Computed values

Within PBEsol, tetragonal ditantalum silicide (Ta2Si) in I4/mcm, No. 140 (-3% equibiaxial strain in (001)) (remark: without LO-TO splitting) is found to have a highest zone-center phonon frequency of 449 cm⁻¹.
Within PBEsol, Ga2AlPSb2 in I-4m2 (on the lattice of Ga2AlAsSb2) (remark: without LO-TO splitting) is found to have a highest zone-center phonon frequency of 269 cm⁻¹.